Simulation summary

With optB86b-vdW+U, we obtain for Sc$_2$O$_3$ (scandium oxide) in Immm, #71 a calculated VBM–CBM gap of 3.33 eV. In experiments on Sc2O3 (bixbyite, Ia-3), the band gap is 6.3 eV.
Calculations on Co$_2$RuAl$_3$ intermetallic in P4/mmm, #123 with HSE06 hybrid DFT yield a lowest Γ-point phonon frequency excluding acoustic modes (imaginary reported as negative) of 149.4 cm-1.
With HSE06 hybrid DFT, we obtain for CuAlTe2 in I-42d (-0.8% biaxial strain in the (001) plane) a unit-cell edge length a of 6.021 Å, a cell length c of 12.12 Å, a ρ$_{calc}$ of 5.227 g/cm^3, a mean nearest-neighbour (NN) spacing of 2.605 Å, a minimum distance from Al to its nearest neighbors of 2.628 Å and a first-shell Al bond distance (max.) of 2.628 Å. When unstrained CuAlTe2 (chalcopyrite, I-42d) is measured, a = 5.976, c = 11.8 Å (298 K) and the density is 5.47 g/cm³ (298 K).
Calculations on BaGa$_4$Zn$_3$ intermetallic in P4/mmm, #123 with DFT (PBEsol) yield an elastic stiffness constant C$_{33}$ of 112.5 GPa, an elastic stiffness constant C$_{44}$ of 34.22 GPa, a Poisson's ratio (Voigt–Reuss–Hill average) of 0.294, a v$_L$ (polycrystal) of 3.877 km s⁻¹, a transverse acoustic velocity v$_T$ in polycrystalline form of 2.093 km s⁻¹ and an elastic-constant Debye temperature T$_D$ of 257.6 K.